DFT results

Within r²SCAN, Ba₆Rh₂Te [No. 162] is found to have a net magnetic moment of 0.07 μB/atom.

NiRu4Ir [Amm2] was studied in r²SCAN, where its states at the Fermi level per eV per atom of its element (Ni 3d) equals 0.77, its states at the Fermi level per eV per atom of its element (Ru 4d) equals 0.81 and its states at the Fermi level per eV per atom of its element (Ir 5d) equals 0.61.

Within r²SCAN, SrAu4Zn2 [I4/mmm] is found to have a computed band gap with spin-orbit coupling of 0.00 eV.

BaAu₂F₈ [No. 97] was studied in r²SCAN, where its shear modulus equals 9.6 GPa, its Young's modulus equals 25.7 GPa, its Poisson ratio equals 0.34, its density equals 5.61 g/cm³, its hydrostatic bulk modulus equals 25.7 GPa and its universal anisotropy index equals 0.66.

CsNi(CN)₂Br [No. 139] was studied in r²SCAN, where its distance to the next valence band of its spin equals 0.19 eV.

Within r2SCAN+rVV10, ordered Mg₀.₇₅Cd₀.₂₅Cl₂ [No. 166] is found to have an energy above hull of 8 meV/atom, a cohesive energy of 3.46 eV/atom and a density of 2.84 g/cm³.

Within r2SCAN shifted to the HSE06 gap, CaSc₂PaS₆ [No. 146] is found to have a computed onset above band gap of 0.00 eV, an onset of direct absorption at 10 per μm of 2.14 eV, a direct absorption at 589 nm of 0.00 per μm and an efficiency of an ideal solar cell 0.5 μm thick by direct absorption of 18.3 %.

Within r²SCAN, VMn₃Ir₄ [No. 47] is found to have an elastic constant (C44) of 174 GPa, an elastic constant (C55) of 166 GPa and an elastic constant (C66) of 159 GPa.

Mg₂Ag₈Zn [No. 44] was studied in r²SCAN, where its permittivity at 633 nm (ε1) equals -20 and its permittivity at 633 nm (ε2) equals 5.6.

Within r²SCAN, Na₂PbV₂O₇ [No. 155] is found to have a distance to the next valence band of 0.57 eV.

Ba₂MgPt₃Sn₄ [No. 115] was studied in r²SCAN, where its width of hyperbolic range equals 0.00 eV and its mean interband ε2 from 800 to 2500 nm equals 26.

Within r²SCAN, Y₃TiFe₈ [No. 160] is found to have a resistivity times mean free path along worst axis of 26.5 ×10⁻¹⁶ Ω m² and a spin polarisation of current of 66 %.